Computed values

Task: estimate the r²SCAN result for a (01-12)-oriented surface of GaLiRb2F6 (R-3m) (Rb-terminated, with F beneath, from the bulk band edges).
Answer: ionization potential (IP) 7.4 eV

Task: estimate the HSE06 result for a promethium-on-magnesium substitution in Nb2MgO6 (Pbcn) (remark: further charges may be stable).
Answer: emission FWHM at 300 K for hole capture in charge state 0 0.69 eV

Q: What does r²SCAN give for a self-trapped hole (STH) in In5RbS8 (C2/m)?
A: The self-trapping energy EST is 0.22 eV, the trap level above the valence band edge is 1.04 eV, the distortion energy E_dist is 0.82 eV and the activation energy for hopping is 0.10 eV.

Q: What does r²SCAN+U+rVV10 give for C2H7FeO8P (P21/c)?
A: The magnetic moment is 0.1 μB per atom.

Task: estimate the r²SCAN result for a (1 1 -1)-oriented surface of GaPt2Ca2 (C2/c) (CaGa-terminated, with Pt beneath).
Answer: WF 3.1 eV

Q: What does r²SCAN with HSE06 band edges give for an aluminum-on-silicon substitution in Si2ON2 (Cmc21) (remark: further charges may be stable)?
A: The (-1/0) CTL above the VBM is 1.43 eV and the (-1/0) CTL below the CBM is 5.18 eV.

Q: What does HSE06 give for a pair made of a calcium-on-yttrium substitution and a fluorine-on-oxygen substitution in cubic Y2O3 (remark: the host may rearrange around Ca_Y(+1))?
A: The Eb for Fermi level at the host's own trapped hole's level (positive if bound) is 0.06 eV.

Q: What does HSE06 give for a (1 0 0)-oriented surface of Cu3V2O11 (C2/m) (O-terminated, with 2 O and O beneath, from the bulk band edges)?
A: The ionization potential (IP) is 8.5 eV.

Q: What does r²SCAN give for an isolated Zn solute atom in AlLaGe (I41md) (remark: it replaces Al)?
A: The dissolution enthalpy under solute-saturated conditions is -0.15 eV and the misfit volume ΔV is -1.4 Å³ per solute atom.

Q: What does r²SCAN give for the (301) surface of BiRuO4 (C2/c) (ending in BiRuO4 over BiRuO4)?
A: The calculated E_gap at the surface is 0.18 eV.

Q: What does r²SCAN with HSE06 band edges give for Na on Lu's site in Na2LuMoO4(PO4) (Ibca) (in the growth that favours it most) (remark: further charges may be stable)?
A: The E_f(q = -1, EF = E_VBM) is 4.19 eV and the E_f(q = -2, EF = E_VBM) is 6.52 eV.

Task: estimate the HSE06 result for Au_i diffusion in HfO2 (polar orthorhombic, triply positive) (remark: In earlier runs, with structures that HSE06 relaxed itself, its barrier was 2.27 eV, so r2SCAN's may not suit this or the later methods; this method missed its lab check).
Answer: Em along [0 0 1] 2.12 eV

Q: What does DD-RSH-CAM give for a fluorine-on-selenium substitution in cubic RuSe2?
A: The (0/+1) CTL above the VBM is 0.79 eV and the (0/+1) CTL below the CBM is 0.41 eV.

Q: What does r²SCAN+rVV10 with HSE06 band edges give for a hydrogen vacancy in HTeO3 (Pna21) (Wyck. 4a, frac. coords. 0.25 0.39 0.2) (remark: From another starting structure this defect rearranged the whole cell, so a lower form exists, its energies are upper limits, and its levels may be wrong)?
A: The unpaired-electron count n_unp at a net charge of +1 is 0.00, the unpaired-electron count n_unp at a net charge of 0 is 1 and the unpaired-electron count n_unp at a net charge of -1 is 0.00.

Task: estimate the r²SCAN result for the (100) surface of LaCrS3 (Pnma) (ending in S over La).
Answer: m_loc of the uppermost Cr sites 2.76 Bohr magnetons

Task: estimate the r²SCAN+rVV10 result for a (1 0 0)-oriented surface of NbSe3 (P21/m) (Se-terminated, with Se beneath).
Answer: WF 4.5 eV

Q: What does r²SCAN+rVV10 with HSE06 band edges give for a magnesium-on-yttrium substitution in Y2Te3 (R-3m)?
A: The (-1/0) CTL above the VBM is 0.05 eV and the (-1/0) CTL below the CBM is 1.46 eV.

Q: What does r²SCAN+rVV10 give for a (1 0 0)-oriented surface of ordered AlSb0.25As0.75 (P-43m) (terminated by a half-occupied layer of SbAs, with 2 Al beneath, from the bulk band edges)?
A: The ionization potential (IP) is 5.6 eV.

Task: estimate the HSE06 result for a (0 0 1)-oriented surface of VNbO5 (P4/nmm) (O-terminated, with Nb and 4 O beneath, from the bulk band edges).
Answer: ionization potential (IP) 9.7 eV

Q: What does r²SCAN with HSE06 band edges give for interstitial Ca in scheelite-type CaMoO4 (I41/a) (remark: further charges may be stable)?
A: The unpaired-electron count n_unp at a net charge of +2 is 0.00, the unpaired-electron count n_unp at a net charge of +1 is 1 and the unpaired-electron count n_unp at a net charge of 0 is 2.

Task: estimate the r²SCAN result for a (0 1 1)-oriented surface of NbSr2Li3N4 (Pnnm) (Li-terminated, with Li and N beneath).
Answer: displacement of surface lithium atoms away from the middle of the slab -0.19 Å

Q: What does r²SCAN+rVV10 give for a (0 1 0)-oriented surface of C6H6CuN5 (Pmmn) (terminated by 2 H (out of NH2), with C, H, C, N (out of NH2), CuC2N3, NH2, C, C, H, H, C, C and NH2 beneath)?
A: The displacement of surface hydrogen atoms away from the middle of the slab is -0.22 Å.

Task: estimate the r²SCAN+rVV10 with HSE06 band edges result for a cadmium vacancy in Cd2HgSeS2 (Cmc21) (growth conditions giving the lowest defect formation energy).
Answer: defect formation energy at mid-gap 1.86 eV

Q: What does r²SCAN+rVV10 give for a (0 1 0)-oriented surface of InLaBa2Te5 (Cmc21) (Te-terminated, with Te beneath)?
A: The surface formation energy is 0.4 J m⁻².